PBE0 run on Ga₂Mg₂₁Ca₁₁Li₂O₃₆ [#156] finished: E_form = -2.70 eV atom⁻¹
r²SCANh run on NbKTe₂ [#194] finished: E_form = -0.82 eV atom⁻¹
r2SCAN meta-GGA run on ZnInGa2As3Te [Cmc21] finished: E_form = -0.41 eV atom⁻¹
r2SCAN meta-GGA run on Pd₃Sb [#221] finished: E_form = -0.35 eV atom⁻¹
r2SCAN meta-GGA run on Ga₂Be₄Th₅Ge₂Si₃ [#187] finished: E_form = -0.63 eV atom⁻¹
r2SCAN meta-GGA run on Be₂PN₃ [#36] finished: E_form = -1.16 eV atom⁻¹
r2SCAN meta-GGA run on Pt₅RhGe₂ [#8] finished: E_form = -0.33 eV atom⁻¹
r²SCAN+rVV10 run on Sn₂SiS₄ [#14] finished: E_form = -0.61 eV atom⁻¹
r²SCAN+rVV10 run on silicon [#55] finished: E_form = 0.04 eV atom⁻¹
r2SCAN meta-GGA run on BiCeBa₂O₆ [#2] finished: E_form = -2.70 eV atom⁻¹
HSE06 hybrid DFT run on AlZn₄CuS₆ [#5] finished: E_form = -0.96 eV atom⁻¹
r2SCAN meta-GGA run on barium digermanate [#64] finished: E_form = -2.24 eV atom⁻¹
r2SCAN meta-GGA run on AlWSi [#129] finished: E_form = -0.20 eV atom⁻¹
r2SCAN meta-GGA run on CrLi₁₅O₈ [#8] finished: E_form = -1.73 eV atom⁻¹
r2SCAN meta-GGA run on Nb₂Ti₃N₆ [#164] finished: E_form = -1.49 eV atom⁻¹
r²SCAN+rVV10 run on BiSb₂Te₄ [#166] finished: E_form = -0.10 eV atom⁻¹
r²SCAN+rVV10 run on K₉HC₁₃O(OH)₈ [#1] finished: E_form = -0.95 eV atom⁻¹
r2SCAN meta-GGA run on IrO2 [P-3m1] finished: E_form = -0.65 eV atom⁻¹; vs expt.: IrO2 (P42/mnm): formation enthalpy = -242.7 kJ/mol, or -0.8385 eV/atom (298.15 K)
PBE0 run on scheelite-type HfSiO4 [I41/a] finished: E_form = -3.24 eV atom⁻¹; vs expt.: HfSiO4 (hafnon (zircon structure), I41/amd): formation enthalpy = -2050.6 kJ/mol, or -3.5422 eV/atom (298 K, drop solution calorimetry)
r2SCAN meta-GGA run on SnPtGe [#216] finished: E_form = -0.32 eV atom⁻¹
r2SCAN meta-GGA run on K3MoF6 [Ia-3] finished: E_form = -2.88 eV atom⁻¹
r2SCAN meta-GGA run on lead molybdate [#141] finished: E_form = -1.93 eV atom⁻¹; vs expt.: PbMoO4 (wulfenite, I41/a): formation enthalpy = -1051.9 kJ/mol (298.15 K)
r²SCAN+rVV10 run on Cd₂Mg₂TeS₃ [#31] finished: E_form = -1.09 eV atom⁻¹
r2SCAN meta-GGA run on Fe₃VB₄ [#25] finished: E_form = -0.41 eV atom⁻¹
vdW-DF3-opt2 run on Ta₃ZrS₂ [#129], spin-unpolarized finished: E_form = -0.84 eV atom⁻¹
r2SCAN meta-GGA run on Zr₆Pb₂C₃Bi₄ [#12] finished: E_form = -0.63 eV atom⁻¹
r2SCAN meta-GGA run on SnNaCsSi₅As₄P₂ [#11] finished: E_form = -0.28 eV atom⁻¹
r²SCAN+U run on Cd5Mn2O8 [Immm] finished: E_form = -1.52 eV atom⁻¹
r²SCAN+rVV10 run on NiCa₃P₂ [#62] finished: E_form = -1.08 eV atom⁻¹
r²SCAN+rVV10 run on Sn₂SeS [#160] finished: E_form = -0.43 eV atom⁻¹
r2SCAN meta-GGA run on Ga₂Be₁₁Pd₁₃ [#71] finished: E_form = -0.56 eV atom⁻¹
r2SCAN meta-GGA run on Nb₆Ta₃CuBa₆Rb₂O₃₀ [#10] finished: E_form = -3.02 eV atom⁻¹